Computed values

monoclinic LaAcAg₂As₄ (lanthanum actinium silver arsenide) in Cm by r2SCAN with spin-orbit coupling => average spin splitting at the Fermi level (r2SCAN) 37 meV